DFT results

r2SCAN gives the 99Ru Mössbauer spectrum of La₅RuAg₄ (space group P4/mmm, no. 123) an isomer shift against Ru metal (Ru) of 0.02 mm/s, a quadrupole coupling (Ru) of 0.06 mm/s, a field gradient Vzz (Ru) of 0.78 ×10²¹ V/m² and a field gradient's asymmetry (Ru) of 0.00.
r2SCAN predicts that the 99Ru Mössbauer spectrum of RuRh₂IrGa₄ (space group R-3m, no. 166) has an isomer shift against Ru metal (Ru) of -0.65 mm/s, a quadrupole coupling (Ru) of -0.10 mm/s, a field gradient Vzz (Ru) of -1.27 ×10²¹ V/m² and a field gradient's asymmetry (Ru) of 0.00.
r2SCAN predicts that the 99Ru Mössbauer spectrum of La₂RuZn₂ (space group C2/m, no. 12) has an isomer shift against Ru metal (Ru) of -0.03 mm/s, a quadrupole coupling (Ru) of -0.84 mm/s, a field gradient Vzz (Ru) of -10.9 ×10²¹ V/m² and a field gradient's asymmetry (Ru) of 0.19.
r2SCAN predicts that the 99Ru Mössbauer spectrum of CoNi14Ru (space group Amm2) has an isomer shift against Ru metal (Ru) of 0.05 mm/s, a quadrupole coupling (Ru) of 0.04 mm/s, a field gradient Vzz (Ru) of 0.48 ×10²¹ V/m² and a field gradient's asymmetry (Ru) of 0.98.